Computed values

Formula & Symmetry & Method & Result \\
\hline
MgNiSnO4 & Imma & r2SCAN+U & E(VB) − E(VB−1) in the spin channel of the valence-band maximum 0.30 eV \\
Cu$_4$Er$_3$Ge$_4$ & Immm, No. 71 & r2SCAN & Bader volume averaged over Er sites 15.5 Å^3; Bader volume averaged over Cu sites 14.3 Å^3; Bader volume averaged over Ge sites 20.9 Å^3 \\
CaCuIrSi$_2$ & I$\bar{4}$m2, No. 119 & r2SCAN & Bader volume averaged over Ca sites 12.7 Å^3; Bader volume averaged over Ir sites 24.6 Å^3; Bader volume averaged over Cu sites 13.8 Å^3; Bader volume averaged over Si sites 15.5 Å^3 \\
Ga$_2$TiZr & P4/mmm, No. 123 & r2SCAN & heat of formation -0.5 eV/atom \\
Br$_2$Mg$_2$S & P$\bar{3}$m1, No. 164 & r2SCAN+rVV10 shifted to the HSE06 gap & direct absorption onset at α = 1 μm⁻¹ 5.25 eV; calculated optical absorption onset relative to E$_g$ 0.30 eV; direct absorption onset at α = 10 μm⁻¹ 5.59 eV; α$_{dir}$(589 nm) 0.00 per μm; ideal PCE at 0.5 μm absorber thickness (direct transitions only) 0.0 % \\
Br$_8$Cs$_3$KMn$_2$ & P$\bar{3}$m1, No. 164 & r2SCAN+U+rVV10 & electric field gradient V$_{zz}$ at K -1.20 ×10²¹ V/m²; EFG asymmetry parameter η at the K site 0.00; K NQCC (absolute value) 1.75 MHz; highest pure quadrupole resonance frequency of potassium 0.877 MHz; electric field gradient V$_{zz}$ at Mn -3.25 ×10²¹ V/m²; EFG asymmetry parameter η at the Mn site 0.00 \\
Au$_4$Ba$_2$MgSi$_3$ & P$\bar{4}$m2, No. 115 & r2SCAN & optical absorption per unit volume of a small spherical particle in water between 400 and 700 nm 19 μm²/μm³; optical absorption per unit volume of a small spherical particle in water between 700 and 1350 nm 7.5 μm²/μm³ \\
Cl$_8$H$_2$KMo & P$\bar{1}$, No. 2 & r2SCAN+U+rVV10 & hole mass m$_h$ at 6 degrees from [01$\bar{1}$] 3.1 m_e; hole mass m$_h$ at 12 degrees from [1$\bar{1}$$\bar{1}$] 6.3 m_e \\
VFeP & P21/m & r2SCAN & D(E$_F$) 0.31 per eV per atom \\
AgMg$_4$Zn & I422, No. 97 & r2SCAN & Im ε$_{inter}$ at ħω = 0.5 eV 111; Im ε$_{inter}$ at ħω = 0.75 eV 77; Im ε$_{inter}$ at ħω = 1 eV 88; Im ε$_{inter}$ at ħω = 1.25 eV 41; Im ε$_{inter}$ at ħω = 1.5 eV 23; Im ε$_{inter}$ at ħω = 2 eV 9.8 \\
TiTa5W6 & Immm & r2SCAN & real permittivity ε′ at 633 nm -2.1; optical dielectric constant (imaginary part, 633 nm) 14 \\
AlPt$_3$Zn$_2$ & Cmmm, No. 65 & r2SCAN & single-crystal elastic constant C11 292 GPa; single-crystal elastic constant C12 165 GPa; single-crystal elastic constant C13 156 GPa; single-crystal elastic constant C22 291 GPa; single-crystal elastic constant C23 154 GPa; single-crystal elastic constant C33 264 GPa \\